Relaxed structures from a DFT study of O3 adsorbed on Ru(10-15) precovered with 1.8 PhEt per nm²

They can include metastable forms and reference structures, such as a clean host or a free molecule. Learned potentials proposed many of the starting structures, and made any amorphous part.

A slab (C24H30O3Ru100), relaxed in rev-vdW-DF2 with the first 50 atoms held:
157
Lattice="14.2115 0 0 -6.4626 11.9131 0 0 0 25" pbc="T T F"
Ru 7.378 0.919 6
Ru 6.086 3.301 6
Ru 4.793 5.684 6
Ru 3.501 8.067 6
Ru 2.208 10.449 6
Ru 0.273 0.148 6.134
Ru -1.02 2.53 6.134
Ru -2.312 4.913 6.134
Ru -3.605 7.296 6.134
Ru -4.897 9.678 6.134
Ru 4.793 1.058 6.803
Ru 3.501 3.441 6.803
Ru 2.208 5.824 6.803
Ru 0.916 8.206 6.803
Ru -0.377 10.589 6.803
Ru 11.899 0.287 6.937
Ru 10.607 2.67 6.937
Ru 9.314 5.053 6.937
Ru 8.022 7.435 6.937
Ru 6.729 9.818 6.937
Ru 2.208 1.198 7.607
Ru 0.916 3.581 7.607
Ru -0.377 5.963 7.607
Ru -1.669 8.346 7.607
Ru -2.962 10.729 7.607
Ru 9.314 0.427 7.741
Ru 8.022 2.81 7.741
Ru 6.729 5.192 7.741
Ru 5.437 7.575 7.741
Ru 4.144 9.957 7.741
Ru -0.377 1.338 8.411
Ru -1.669 3.72 8.411
Ru -2.962 6.103 8.411
Ru -4.254 8.485 8.411
Ru -5.547 10.868 8.411
Ru 6.729 0.567 8.544
Ru 5.437 2.949 8.544
Ru 4.144 5.332 8.544
Ru 2.852 7.714 8.544
Ru 1.559 10.097 8.544
Ru 11.25 1.477 9.214
Ru 9.957 3.86 9.214
Ru 8.665 6.242 9.214
Ru 7.372 8.625 9.214
Ru 6.08 11.008 9.214
Ru 4.144 0.706 9.348
Ru 2.852 3.089 9.348
Ru 1.559 5.471 9.348
Ru 0.267 7.854 9.348
Ru -1.026 10.237 9.348
Ru 8.664 1.617 10.026
Ru 7.375 4 10.005
Ru 6.077 6.386 10.03
Ru 4.787 8.761 10.029
Ru 3.493 11.151 10.014
Ru 1.573 0.857 10.122
Ru 0.28 3.239 10.145
Ru -1.009 5.618 10.15
Ru -2.297 7.995 10.127
Ru -3.597 10.382 10.124
Ru 4.786 4.142 10.749
Ru 6.098 1.762 10.767
Ru 3.495 6.521 10.763
Ru 2.205 8.906 10.757
Ru 0.918 11.293 10.786
Ru 13.195 0.983 10.946
Ru 10.606 5.753 10.939
Ru 11.885 3.356 10.966
Ru 9.302 8.116 10.952
Ru 8.004 10.519 10.956
Ru -1.708 11.41 11.612
Ru 10.569 1.115 11.711
Ru 3.468 1.884 11.653
Ru 9.279 3.489 11.707
Ru 2.179 4.291 11.667
Ru 8.022 5.895 11.693
Ru 0.902 6.637 11.664
Ru 6.699 8.263 11.732
Ru -0.414 9.055 11.674
Ru 5.437 10.658 11.686
Ru 0.918 2.041 12.325
Ru -1.672 6.814 12.34
Ru -3.007 9.206 12.319
Ru -4.272 11.529 12.324
Ru -0.418 4.387 12.353
Ru 7.942 1.234 12.547
Ru 6.71 3.657 12.479
Ru 5.379 6.068 12.536
Ru 4.163 8.341 12.527
Ru 2.853 10.806 12.482
Ru 11.286 4.608 13.142
Ru 8.734 9.365 13.078
Ru 12.581 2.156 13.157
Ru 4.182 3.805 13.182
Ru 9.978 7.002 13.189
Ru 1.573 8.577 13.184
Ru 7.444 11.706 13.172
Ru 5.384 1.436 13.271
Ru 0.247 10.904 13.336
Ru 2.809 6.141 13.408
O 3.284 9.469 13.942
O 5.849 4.716 13.992
H 4.736 11.104 14.61
H 1.882 2.421 14.839
H 8.398 4.676 14.816
C 5.588 11.756 14.81
C 7.724 1.514 14.861
H 8.496 2.288 14.922
C 9.305 5.272 14.949
C 8.126 0.151 15.04
C 11.833 1.258 14.992
H 7 6.69 14.988
C -2.648 6.841 14.991
H -1.748 7.464 14.98
C -2.472 5.404 15.145
O 2.535 6.146 15.1
H 2.731 11.842 15.101
H 10.812 1.602 15.172
C 6.352 1.879 15.197
C 10.56 4.594 15.173
C 9.128 6.667 15.205
H 0.375 8.209 15.176
C 6.816 11.146 15.169
C -3.898 7.469 15.287
H 7.727 8.274 15.271
C -0.646 11.365 15.342
C 0.205 0.082 15.36
C 5.398 0.841 15.387
C 0.044 1.498 15.444
C 12.957 2.077 15.362
H 6.85 10.078 15.384
C 0.754 11.03 15.447
H 6.138 2.903 15.505
H -1.511 5.052 15.522
H 10.553 3.589 15.597
H 0.519 4.363 15.559
C 7.774 7.208 15.574
H -3.944 8.517 15.595
H -1.386 10.611 15.622
H -5.299 11.566 15.661
H 4.408 1.081 15.787
C 1.261 2.328 15.761
H -1.41 3.064 15.79
H 2.31 9.666 15.988
C 0.452 8.589 16.22
C 0.994 3.72 16.316
C 1.269 9.875 16.28
H 1.889 1.748 16.461
H 1.937 4.215 16.58
H -0.576 8.732 16.587
H 0.928 7.794 16.811
C 7.481 7.073 17.073
H 0.355 3.683 17.212
H 6.486 7.481 17.307
H 1.301 10.227 17.329
H 7.49 6.015 17.374
H 8.228 7.606 17.681

A slab (C24H30O3Ru100), relaxed in rev-vdW-DF2 with the first 50 atoms held:
157
Lattice="14.2115 0 0 -6.4626 11.9131 0 0 0 25" pbc="T T F"
Ru 7.378 0.919 6
Ru 6.086 3.301 6
Ru 4.793 5.684 6
Ru 3.501 8.067 6
Ru 2.208 10.449 6
Ru 0.273 0.148 6.134
Ru -1.02 2.53 6.134
Ru -2.312 4.913 6.134
Ru -3.605 7.296 6.134
Ru -4.897 9.678 6.134
Ru 4.793 1.058 6.803
Ru 3.501 3.441 6.803
Ru 2.208 5.824 6.803
Ru 0.916 8.206 6.803
Ru -0.377 10.589 6.803
Ru 11.899 0.287 6.937
Ru 10.607 2.67 6.937
Ru 9.314 5.053 6.937
Ru 8.022 7.435 6.937
Ru 6.729 9.818 6.937
Ru 2.208 1.198 7.607
Ru 0.916 3.581 7.607
Ru -0.377 5.963 7.607
Ru -1.669 8.346 7.607
Ru -2.962 10.729 7.607
Ru 9.314 0.427 7.741
Ru 8.022 2.81 7.741
Ru 6.729 5.192 7.741
Ru 5.437 7.575 7.741
Ru 4.144 9.957 7.741
Ru -0.377 1.338 8.411
Ru -1.669 3.72 8.411
Ru -2.962 6.103 8.411
Ru -4.254 8.485 8.411
Ru -5.547 10.868 8.411
Ru 6.729 0.567 8.544
Ru 5.437 2.949 8.544
Ru 4.144 5.332 8.544
Ru 2.852 7.714 8.544
Ru 1.559 10.097 8.544
Ru 11.25 1.477 9.214
Ru 9.957 3.86 9.214
Ru 8.665 6.242 9.214
Ru 7.372 8.625 9.214
Ru 6.08 11.008 9.214
Ru 4.144 0.706 9.348
Ru 2.852 3.089 9.348
Ru 1.559 5.471 9.348
Ru 0.267 7.854 9.348
Ru -1.026 10.237 9.348
Ru 8.664 1.616 10.032
Ru 7.376 3.999 10.005
Ru 6.082 6.39 10.023
Ru 4.795 8.766 10.012
Ru 3.498 11.154 10.007
Ru 1.569 0.853 10.125
Ru 0.282 3.233 10.14
Ru -1.016 5.609 10.13
Ru -2.306 7.995 10.118
Ru -3.599 10.389 10.129
Ru 4.795 4.145 10.747
Ru 6.094 1.768 10.78
Ru 3.496 6.519 10.809
Ru 2.21 8.904 10.778
Ru 0.913 11.294 10.784
Ru 10.601 5.744 10.915
Ru 9.31 8.125 10.919
Ru 13.19 0.985 10.951
Ru 11.892 3.346 10.957
Ru 8.004 10.526 10.954
Ru 3.464 1.871 11.649
Ru 2.173 4.277 11.643
Ru 0.888 6.659 11.633
Ru -0.403 9.038 11.645
Ru -1.709 11.406 11.601
Ru 10.584 1.129 11.703
Ru 9.278 3.493 11.722
Ru 8.028 5.888 11.706
Ru 6.697 8.259 11.733
Ru 5.406 10.639 11.713
Ru 0.924 2.043 12.324
Ru -0.403 4.38 12.335
Ru -3.014 9.209 12.324
Ru -4.282 11.531 12.331
Ru -1.711 6.803 12.381
Ru 2.823 10.756 12.449
Ru 6.734 3.659 12.489
Ru 5.43 6.08 12.515
Ru 4.115 8.39 12.47
Ru 7.969 1.255 12.581
Ru 11.293 4.595 13.127
Ru 9.956 6.99 13.116
Ru 8.697 9.343 13.07
Ru 12.615 2.178 13.168
Ru 4.161 3.803 13.174
Ru 1.617 8.586 13.203
Ru 7.437 11.701 13.169
Ru 5.359 1.433 13.28
Ru 2.846 6.218 13.326
Ru 0.289 10.852 13.289
O 5.818 4.727 13.956
C -1.756 6.918 14.613
H 4.632 11.384 14.597
C 12.007 0.022 14.834
C 8.335 0.646 14.825
C 7.67 1.902 14.829
H -0.783 7.383 14.8
C -2.934 7.75 14.84
H 9.421 0.644 14.905
H 2.162 1.952 14.884
H 8.267 2.817 14.88
C -1.879 5.498 14.937
H -2.773 8.833 14.945
C 11.934 1.438 15.077
H 7.169 7.069 15.108
C 6.706 11.178 15.139
C 6.261 1.979 15.19
H -0.962 4.977 15.21
C 9.891 5.784 15.198
O 3.061 6.247 15.172
H 8.861 9.031 15.217
C 1.185 11.328 15.231
H 10.972 1.888 15.33
H 1.06 4.159 15.276
C 11.061 4.931 15.252
C 10.018 7.21 15.263
H 1.088 8.445 15.336
H 6.623 10.102 15.297
C 5.536 0.766 15.381
C 0.177 1.403 15.449
C -1.049 2.127 15.368
H 8.921 5.337 15.424
C -0.242 11.407 15.372
C -6.286 11.893 15.374
H 5.873 2.933 15.549
H 2.973 10.158 15.476
H -5.386 11.361 15.685
H 4.527 0.806 15.802
C 1.487 2.082 15.759
H -1.077 3.134 15.778
H 10.985 3.974 15.774
H -0.777 10.549 15.79
C 8.949 8.102 15.856
C 7.575 7.468 16.049
C 2.016 10.321 16.006
C 1.426 3.559 16.124
O 3.827 6.749 16.098
C 1.373 8.97 16.282
H 2.429 3.937 16.364
H 6.855 8.203 16.436
H 1.97 1.509 16.573
H 7.617 6.649 16.782
H 2.069 8.303 16.805
H 9.323 8.499 16.82
H 0.444 9.055 16.867
H 0.781 3.742 16.998
H 2.279 10.79 16.976

A slab (C24H30O3Ru100), relaxed in rev-vdW-DF2 with the first 50 atoms held:
157
Lattice="14.2115 0 0 -6.4626 11.9131 0 0 0 25" pbc="T T F"
Ru 7.378 0.919 6
Ru 6.086 3.301 6
Ru 4.793 5.684 6
Ru 3.501 8.067 6
Ru 2.208 10.449 6
Ru 0.273 0.148 6.134
Ru -1.02 2.53 6.134
Ru -2.312 4.913 6.134
Ru -3.605 7.296 6.134
Ru -4.897 9.678 6.134
Ru 4.793 1.058 6.803
Ru 3.501 3.441 6.803
Ru 2.208 5.824 6.803
Ru 0.916 8.206 6.803
Ru -0.377 10.589 6.803
Ru 11.899 0.287 6.937
Ru 10.607 2.67 6.937
Ru 9.314 5.053 6.937
Ru 8.022 7.435 6.937
Ru 6.729 9.818 6.937
Ru 2.208 1.198 7.607
Ru 0.916 3.581 7.607
Ru -0.377 5.963 7.607
Ru -1.669 8.346 7.607
Ru -2.962 10.729 7.607
Ru 9.314 0.427 7.741
Ru 8.022 2.81 7.741
Ru 6.729 5.192 7.741
Ru 5.437 7.575 7.741
Ru 4.144 9.957 7.741
Ru -0.377 1.338 8.411
Ru -1.669 3.72 8.411
Ru -2.962 6.103 8.411
Ru -4.254 8.485 8.411
Ru -5.547 10.868 8.411
Ru 6.729 0.567 8.544
Ru 5.437 2.949 8.544
Ru 4.144 5.332 8.544
Ru 2.852 7.714 8.544
Ru 1.559 10.097 8.544
Ru 11.25 1.477 9.214
Ru 9.957 3.86 9.214
Ru 8.665 6.242 9.214
Ru 7.372 8.625 9.214
Ru 6.08 11.008 9.214
Ru 4.144 0.706 9.348
Ru 2.852 3.089 9.348
Ru 1.559 5.471 9.348
Ru 0.267 7.854 9.348
Ru -1.026 10.237 9.348
Ru 8.669 1.62 10.008
Ru 7.382 4 10.017
Ru 6.084 6.385 10.014
Ru 4.789 8.768 10.016
Ru 3.495 11.147 10.022
Ru 1.573 0.851 10.133
Ru 0.277 3.229 10.137
Ru -1.019 5.616 10.109
Ru -2.305 8.003 10.13
Ru -3.597 10.381 10.121
Ru 6.097 1.766 10.781
Ru 4.789 4.133 10.788
Ru 3.494 6.532 10.808
Ru 2.209 8.9 10.776
Ru 0.922 11.296 10.776
Ru 11.886 3.366 10.916
Ru 10.606 5.742 10.919
Ru 8.023 10.517 10.947
Ru 13.182 0.961 10.955
Ru 9.3 8.143 10.956
Ru 2.179 4.267 11.614
Ru 0.881 6.653 11.644
Ru -0.415 9.044 11.61
Ru -1.69 11.406 11.65
Ru 10.585 1.117 11.712
Ru 3.474 1.903 11.661
Ru 9.297 3.49 11.742
Ru 8.024 5.893 11.694
Ru 6.697 8.249 11.72
Ru 5.419 10.665 11.699
Ru 0.886 1.994 12.332
Ru -1.711 6.823 12.326
Ru -2.982 9.156 12.327
Ru -4.241 11.575 12.317
Ru -0.414 4.41 12.361
Ru 7.966 1.274 12.454
Ru 6.709 3.645 12.494
Ru 5.454 6.042 12.496
Ru 4.124 8.371 12.47
Ru 2.833 10.787 12.562
Ru 12.58 2.22 13.121
Ru 11.233 4.598 13.131
Ru 10.004 6.966 13.075
Ru 5.429 1.417 13.214
Ru 8.739 9.325 13.17
Ru 7.441 11.698 13.167
Ru 4.162 3.764 13.289
Ru 2.832 6.236 13.271
Ru 1.553 8.494 13.259
Ru 0.225 11.009 13.303
O 5.968 4.742 14.128
O 3.121 4.885 14.514
C -0.299 4.454 14.573
H 6.018 8.844 14.632
H 0.727 4.802 14.74
C -1.371 5.409 14.741
C 2.819 11.403 14.713
H 10.009 0.306 14.773
H -1.098 6.476 14.774
C 6.893 9.464 14.843
H 4.371 9.898 14.831
C 3.298 10.062 14.765
C -0.594 3.064 14.922
H 8.151 1.933 15.01
C 6.737 10.883 15.049
H -3.05 11.628 14.954
H 10.416 6.912 15.127
C 1.444 11.713 15.133
H 2.235 1.892 15.184
H 0.257 2.46 15.227
C 12.29 2.652 15.247
C 11.228 3.642 15.245
C -2.671 5.042 15.23
C 8.097 8.788 15.165
C 2.432 8.969 15.172
H 5.576 1.41 15.275
H 5.75 11.286 15.287
O 6.474 4.968 15.361
H 8.075 7.713 15.351
C 1.039 9.257 15.357
C -4.937 9.586 15.358
C 0.573 10.625 15.431
C -6.3 11.644 15.377
C -5.031 11.007 15.453
H 10.238 3.331 15.582
H 2.886 8.086 15.629
C 7.725 1.19 15.716
H -3.998 9.116 15.653
H 0.055 0.725 15.804
H 12.116 1.706 15.771
H 8.693 5.144 15.844
H 0.394 8.485 15.785
C -3.771 11.766 15.791
C 10.67 6.098 15.876
H -0.372 10.817 15.948
C 2.543 1.339 16.086
C 6.317 1.609 16.097
H 6.266 2.685 16.313
H 3.503 1.769 16.402
H 8.364 1.245 16.621
C 9.401 5.6 16.553
H -2.913 6.647 16.604
H -3.304 11.251 16.652
H 1.818 1.532 16.892
H 5.928 1.038 16.955
H 8.877 6.433 17.044
H 9.646 4.864 17.334

A slab (C24H30O3Ru100), relaxed in rev-vdW-DF2 with the first 50 atoms held:
157
Lattice="14.2115 0 0 -6.4626 11.9131 0 0 0 27.5" pbc="T T F"
Ru 7.378 0.919 6
Ru 6.086 3.301 6
Ru 4.793 5.684 6
Ru 3.501 8.067 6
Ru 2.208 10.449 6
Ru 0.273 0.148 6.134
Ru -1.02 2.53 6.134
Ru -2.312 4.913 6.134
Ru -3.605 7.296 6.134
Ru -4.897 9.678 6.134
Ru 4.793 1.058 6.803
Ru 3.501 3.441 6.803
Ru 2.208 5.824 6.803
Ru 0.916 8.206 6.803
Ru -0.377 10.589 6.803
Ru 11.899 0.287 6.937
Ru 10.607 2.67 6.937
Ru 9.314 5.053 6.937
Ru 8.022 7.435 6.937
Ru 6.729 9.818 6.937
Ru 2.208 1.198 7.607
Ru 0.916 3.581 7.607
Ru -0.377 5.963 7.607
Ru -1.669 8.346 7.607
Ru -2.962 10.729 7.607
Ru 9.314 0.427 7.741
Ru 8.022 2.81 7.741
Ru 6.729 5.192 7.741
Ru 5.437 7.575 7.741
Ru 4.144 9.957 7.741
Ru -0.377 1.338 8.41
Ru -1.669 3.72 8.41
Ru -2.962 6.103 8.41
Ru -4.254 8.485 8.41
Ru -5.547 10.868 8.41
Ru 6.729 0.567 8.544
Ru 5.437 2.949 8.544
Ru 4.144 5.332 8.544
Ru 2.852 7.714 8.544
Ru 1.559 10.097 8.544
Ru 11.25 1.477 9.214
Ru 9.957 3.86 9.214
Ru 8.665 6.242 9.214
Ru 7.372 8.625 9.214
Ru 6.08 11.008 9.214
Ru 4.144 0.706 9.348
Ru 2.852 3.089 9.348
Ru 1.559 5.471 9.348
Ru 0.267 7.854 9.348
Ru -1.026 10.237 9.348
Ru 8.665 1.615 10.031
Ru 7.378 4.004 10.007
Ru 6.088 6.392 10.004
Ru 4.8 8.765 10.006
Ru 3.499 11.151 10.012
Ru 1.569 0.849 10.119
Ru 0.281 3.236 10.133
Ru -1.015 5.612 10.127
Ru -2.307 7.997 10.114
Ru -3.598 10.388 10.13
Ru 6.087 1.761 10.773
Ru 4.791 4.142 10.787
Ru 3.499 6.528 10.79
Ru 2.208 8.908 10.789
Ru 0.91 11.288 10.784
Ru 10.592 5.742 10.919
Ru 9.307 8.122 10.923
Ru 13.188 0.987 10.953
Ru 11.887 3.345 10.964
Ru 8.005 10.525 10.954
Ru 3.473 1.881 11.639
Ru 2.192 4.272 11.646
Ru 0.893 6.658 11.649
Ru -0.401 9.039 11.643
Ru -1.701 11.411 11.606
Ru 10.584 1.128 11.705
Ru 9.293 3.497 11.716
Ru 7.993 5.872 11.739
Ru 6.708 8.264 11.727
Ru 5.411 10.636 11.714
Ru 0.928 2.049 12.315
Ru -0.403 4.384 12.332
Ru -3.012 9.204 12.327
Ru -4.278 11.535 12.327
Ru -1.713 6.802 12.366
Ru 6.677 3.651 12.452
Ru 5.395 6.012 12.467
Ru 4.108 8.389 12.466
Ru 2.824 10.753 12.454
Ru 7.986 1.256 12.58
Ru 11.301 4.6 13.138
Ru 9.954 6.988 13.121
Ru 8.702 9.351 13.07
Ru 12.627 2.185 13.18
Ru 4.169 3.851 13.218
Ru 2.906 6.196 13.223
Ru 1.629 8.545 13.224
Ru 7.451 11.715 13.165
Ru 5.361 1.466 13.278
Ru 0.295 10.855 13.298
C -1.689 6.948 14.579
H -0.711 7.413 14.743
H 4.697 11.395 14.651
C 8.406 0.691 14.783
C 7.769 1.965 14.772
H 8.391 2.862 14.834
C -2.86 7.788 14.797
C 12.065 0.051 14.868
H 9.491 0.674 14.873
H 2.222 2.001 14.938
C -1.815 5.535 14.922
H -2.694 8.873 14.883
C 11.97 1.465 15.111
C 6.362 2.072 15.147
H 1.104 4.236 15.16
H -0.899 5.009 15.187
C 9.969 5.834 15.236
H 7.24 7.192 15.201
H 8.975 9.1 15.242
C 6.784 11.232 15.16
C 1.237 11.388 15.211
C 11.134 4.978 15.276
C 10.101 7.262 15.259
H 6.726 10.159 15.343
C 0.246 0.061 15.352
C 5.62 0.877 15.386
C 0.214 1.486 15.444
H 11.01 1.9 15.392
C -1.028 2.178 15.392
H 1.23 8.457 15.389
C -0.185 11.501 15.376
H 6.003 3.028 15.532
H 9.01 5.396 15.515
H 3.024 10.231 15.478
H -5.301 11.462 15.652
C 1.509 2.187 15.771
H -1.08 3.169 15.835
H 11.075 4.047 15.845
H -0.731 10.666 15.826
H 4.632 0.945 15.851
C 9.069 8.175 15.882
C 2.068 10.397 16.008
C 1.433 3.682 16.056
C 7.692 7.568 16.133
H 2.432 4.064 16.317
C 1.442 9.045 16.316
H 1.944 1.663 16.642
H 7.014 8.319 16.563
H 9.483 8.567 16.832
H 0.757 3.904 16.896
H 7.753 6.74 16.855
H 2.121 8.429 16.92
H 0.485 9.129 16.853
H 2.327 10.89 16.965
O 11.199 3.061 18.36
O -0.902 3.508 18.936
O 12.098 3.184 19.31

A slab (C24H30O3Ru100), relaxed in rev-vdW-DF2 with the first 50 atoms held:
157
Lattice="14.2115 0 0 -6.4626 11.9131 0 0 0 27.5" pbc="T T F"
Ru 7.378 0.919 6
Ru 6.086 3.301 6
Ru 4.793 5.684 6
Ru 3.501 8.067 6
Ru 2.208 10.449 6
Ru 0.273 0.148 6.134
Ru -1.02 2.53 6.134
Ru -2.312 4.913 6.134
Ru -3.605 7.296 6.134
Ru -4.897 9.678 6.134
Ru 4.793 1.058 6.803
Ru 3.501 3.441 6.803
Ru 2.208 5.824 6.803
Ru 0.916 8.206 6.803
Ru -0.377 10.589 6.803
Ru 11.899 0.287 6.937
Ru 10.607 2.67 6.937
Ru 9.314 5.053 6.937
Ru 8.022 7.435 6.937
Ru 6.729 9.818 6.937
Ru 2.208 1.198 7.607
Ru 0.916 3.581 7.607
Ru -0.377 5.963 7.607
Ru -1.669 8.346 7.607
Ru -2.962 10.729 7.607
Ru 9.314 0.427 7.741
Ru 8.022 2.81 7.741
Ru 6.729 5.192 7.741
Ru 5.437 7.575 7.741
Ru 4.144 9.957 7.741
Ru -0.377 1.338 8.41
Ru -1.669 3.72 8.41
Ru -2.962 6.103 8.41
Ru -4.254 8.485 8.41
Ru -5.547 10.868 8.41
Ru 6.729 0.567 8.544
Ru 5.437 2.949 8.544
Ru 4.144 5.332 8.544
Ru 2.852 7.714 8.544
Ru 1.559 10.097 8.544
Ru 11.25 1.477 9.214
Ru 9.957 3.86 9.214
Ru 8.665 6.242 9.214
Ru 7.372 8.625 9.214
Ru 6.08 11.008 9.214
Ru 4.144 0.706 9.348
Ru 2.852 3.089 9.348
Ru 1.559 5.471 9.348
Ru 0.267 7.854 9.348
Ru -1.026 10.237 9.348
Ru 8.664 1.614 10.031
Ru 7.378 4.005 10.008
Ru 6.088 6.392 10.005
Ru 4.8 8.765 10.007
Ru 3.498 11.15 10.013
Ru 1.57 0.848 10.119
Ru 0.281 3.235 10.132
Ru -1.015 5.613 10.127
Ru -2.308 7.998 10.114
Ru -3.598 10.387 10.13
Ru 6.087 1.761 10.773
Ru 4.791 4.142 10.787
Ru 3.499 6.528 10.79
Ru 2.208 8.907 10.791
Ru 0.909 11.287 10.785
Ru 10.592 5.744 10.919
Ru 9.308 8.123 10.923
Ru 13.188 0.984 10.953
Ru 11.887 3.344 10.96
Ru 8.005 10.523 10.958
Ru 3.473 1.88 11.639
Ru 2.191 4.272 11.647
Ru -0.399 9.04 11.643
Ru -1.702 11.411 11.606
Ru 10.583 1.127 11.704
Ru 9.291 3.496 11.716
Ru 7.995 5.872 11.743
Ru 0.893 6.659 11.65
Ru 6.71 8.264 11.727
Ru 5.41 10.635 11.715
Ru 0.929 2.047 12.313
Ru -0.402 4.382 12.329
Ru -3.008 9.205 12.328
Ru -4.279 11.533 12.328
Ru -1.71 6.803 12.363
Ru 6.677 3.652 12.452
Ru 5.395 6.011 12.467
Ru 4.107 8.388 12.467
Ru 2.822 10.752 12.456
Ru 7.983 1.252 12.581
Ru 11.302 4.604 13.128
Ru 9.954 6.986 13.125
Ru 8.706 9.347 13.077
Ru 12.626 2.184 13.172
Ru 4.17 3.85 13.217
Ru 2.906 6.195 13.223
Ru 1.629 8.546 13.229
Ru 7.45 11.713 13.167
Ru 5.36 1.464 13.279
Ru 0.287 10.855 13.3
C -1.66 6.931 14.574
H 4.685 11.396 14.639
H -0.669 7.363 14.745
C 8.389 0.67 14.797
C 7.765 1.949 14.775
H 8.393 2.843 14.829
C -2.8 7.806 14.789
C 12.054 0.049 14.86
H 9.475 0.639 14.883
H 2.201 2.001 14.88
C -1.833 5.52 14.913
H -2.6 8.884 14.876
C 11.963 1.465 15.094
C 6.359 2.07 15.148
H 1.094 4.228 15.165
H -0.931 4.974 15.186
C 9.958 5.903 15.233
H 9.044 9.183 15.202
C 6.769 11.227 15.158
C 1.207 11.378 15.228
C 11.095 5.005 15.257
H 7.278 7.303 15.348
C 10.145 7.325 15.256
H 6.706 10.153 15.336
C 0.234 0.049 15.36
C 5.607 0.882 15.395
C 0.21 1.473 15.438
H 10.999 1.906 15.354
C -1.028 2.174 15.371
H 1.19 8.444 15.377
C -0.214 11.502 15.388
H 6.007 3.032 15.528
H 8.986 5.5 15.523
H 2.987 10.215 15.532
C 1.514 2.17 15.738
H -5.318 11.447 15.668
H -1.069 3.181 15.778
H 10.998 4.059 15.797
H 4.622 0.957 15.866
C 9.16 8.284 15.882
H -0.768 10.681 15.856
C 1.451 3.662 16.042
C 2.015 10.376 16.035
C 7.794 7.707 16.234
H 2.457 4.041 16.275
C 1.367 9.028 16.316
H 1.983 1.632 16.583
H 7.154 8.481 16.681
H -4.569 8.718 16.779
H 0.394 9.119 16.822
H 0.804 3.885 16.905
H 2.024 8.406 16.94
H 7.892 6.906 16.981
H 2.243 10.859 17.006
O -2.268 9.463 17.978
O -2.07 9.579 19.284
O -0.955 10.135 19.656
